First-principles data

Formula	Symmetry	Method	Result
Sr2Pt4Ge3Bi	P-4m2	r²SCAN	states at the Fermi level per eV per atom of its element (Sr 4d) 0.37; states at the Fermi level per eV per atom of its element (Pt 5d) 0.32; states at the Fermi level per eV per atom of its element (Ge 4s) 0.063; states at the Fermi level per eV per atom of its element (Ge 4p) 0.49; states at the Fermi level per eV per atom of its element (Bi 6s) 0.061; states at the Fermi level per eV per atom of its element (Bi 6p) 0.32
TlSe-type InKS2	I4/mcm	r²SCAN	r2SCAN gap without the coupling 2.72 eV